Computed values

formula; space group; case; functional; longest distance from Sr to its first shell of neighbours [Å]; strain normal to the (001) plane [%]
Ca5SrO6; C2/m, #12; -0.5% biaxial strain in the (001) plane; DFT-r2SCAN; 2.495; 0.298